Formula & Case & Functional & Bader charge of the reacting Mo atom at the transition state [e] & Bader charge of the reacting Ti atom at the transition state [e] & Bader charge of the reacting N atom at the transition state [e] \\
\hline
Mo(110) clean surface & reaction Ti(NMe2)3* → Ti(NMe2)2* + NMe2* (further dissociation; following Ti(NMe2)4 → Ti(NMe2)3* + NMe2*; the grafted Ti is bonded to four Mo of the surface), 1.12 nm² surface cell & r²SCAN+rVV10 & 0.16 & 1.51 & -1.19 \\